First-principles data

r2SCAN meta-GGA gives the Zr<sub>12</sub>Au<sub>4</sub>C<sub>9</sub>Bi<sub>6</sub>(0001) surface (P-31m) a r²SCAN adsorption energy of OH of 1.54 eV, a r²SCAN adsorption energy of H<sub>2</sub>O of -0.09 eV and a r²SCAN relative adsorption energy ΔΔE_ads(OH − H<sub>2</sub>O) of 1.63 eV. r2SCAN meta-GGA gives the (11-20) surface of Ti<sub>10</sub>GaSb<sub>6</sub> (titanium gallium antimonide) (P-31m) a r²SCAN adsorption energy of OH of -2.15 eV, a r²SCAN adsorption energy of Cl of -2.37 eV and an E<sub>ads</sub>(Cl) − E<sub>ads</sub>(OH) (r²SCAN) of -0.22 eV. r2SCAN meta-GGA predicts that the (100) surface of ReTe<sub>3</sub> (rhenium telluride) (Im-3) (slab: large) has a r²SCAN adsorption energy of OH of -0.10 eV. r2SCAN meta-GGA gives the Hf-Pt-Sn compound HfPt<sub>6</sub>Sn (P4/mmm) (remark: −1.01 eV on another face) a r²SCAN adsorption energy of OH of 0.05 eV.